DFT results

Calculations on Hg8S6SeTe in No. 8 with r2SCAN yield an energy relative to the composition-weighted average of Hg4S3Te and Hg4S3Se in their Pm forms of 0.463 meV/atom.